Within HSE06-D3(BJ)//r2SCAN+rVV10, the reaction O-Sn(tBu)(NMe2)2* + H2O → O-Sn(tBu)(NMe2)(OH)* + HNMe2 (co-reactant's ligand exchange; following O-H* + Sn(tBu)(NMe2)3 → O-Sn(tBu)(NMe2)2* + HNMe2; the grafted Sn is bonded to one O of the surface) on (101)-oriented alpha-cristobalite SiO2 with a silanol number of 4.9 OH/nm2 (all single silanols) (1.63 nm² supercell) is found to have a computed gap of the thin slab with its surface states (before the step) of 4.94 eV, a highest occupied level of the slab (before the step, relative to vacuum) of -6.05 eV, a lowest unoccupied level of the slab (before the step, relative to vacuum) of -1.11 eV, a computed gap of the thin slab with its surface states (at the transition state) of 4.88 eV, a computed gap of the thin slab with its surface states (after the step, with any gaseous product gone) of 4.69 eV and a highest occupied level of the slab (after the step, with any gaseous product gone, relative to vacuum) of -6.37 eV.